- cubic Nb-Rh-Cu-In compound NbRhCuIn(110) surface (space group F4̄3m), d_slab = 11.1 Å: vdW-DF-cx (remark: doubtful: it includes the strain energy of another functional's geometry) E_surf 2.02 J m⁻²
- CuSiAsS (space group R3m), (11-20) surface, 5.6 Å film: DFT-LDA (remark: doubtful: it includes the strain energy of another functional's geometry) E_surf 0.78 J m⁻²
- orthorhombic Au-Ag compound Au₂Ag₃(100) surface (space group Fdd2), d_slab = 9.7 Å: r2SCAN+SOC (remark: doubtful: it includes the strain energy of another functional's geometry) E_surf 0.79 J m⁻²
- monoclinic lanthanum yttrium sulfide(100) surface (space group P2₁/m), d_slab = 15.6 Å: HISS (remark: doubtful: it includes the strain energy of another functional's geometry) E_surf 0.59 J m⁻²
- monoclinic zirconium titanium nitride Zr₂Ti₂N₃(001) surface (space group C2/m), d_slab = 15.3 Å: HSE (remark: doubtful: it includes the strain energy of another functional's geometry) E_surf 2.10 J m⁻²
- B1 sodium hydride(001) surface, d_slab = 7.2 Å: GGA-PBEsol E_surf 0.23 J m⁻²
- tetragonal CaRu₂GeAs(100) surface (space group I4mm), d_slab = 4.2 Å: r2SCAN+rVV10 (remark: doubtful: it includes the strain energy of another functional's geometry) E_surf 1.85 J m⁻²
- Rb2MnHgCl6 (space group Fm-3m), (100) surface, 10.8 Å film: HSE (remark: not the ground state) E_surf 0.18 J m⁻²
- rhombohedral Mg-Y-Pd-Al compound Mg₂YPd₄Al(112̄0) surface (space group R3̄m), d_slab = 9.0 Å: r²SCAN E_surf 1.16 J m⁻²
- orthorhombic ordered In₀.₅Ga₀.₅As₀.₅Sb₀.₅(110) surface (space group P222₁), d_slab = 13.0 Å: r²SCAN E_surf 0.48 J m⁻²
- orthorhombic potassium thallium copper chloride KTlCu₂Cl₄(100) surface (space group I222), d_slab = 11.0 Å: r²SCAN E_surf 0.18 J m⁻²
- cubic PtPS(001) surface (space group P2₁3), d_slab = 5.8 Å: r2SCAN+D3(BJ) E_surf 0.48 J m⁻²